Calculations on At1 Cl1 H8 N2 [No. 216] (at 1.5 GPa) with BEEF-vdW yield a computed smallest direct gap of 3.769 eV.

With DFT-PBEsol, we obtain for Cu1 Ru2 Sc3 [No. 65] a longitudinal speed of sound in a polycrystal of 5.585 km/s, a transverse speed of sound in a polycrystal of 2.934 km/s and an elastic Debye temperature of 387.4 K.

With SevenNet-0 (machine-learned potential), we obtain for Ga3PNSb [Cm] a volume of 20.4 Å³ per atom.

With EAM (force field), we obtain for Ta4 W1 [No. 166] (-4.5% uniaxial strain along [11-20]) a lowest optical phonon at the zone centre (negative if imaginary) of 109.3 cm⁻¹.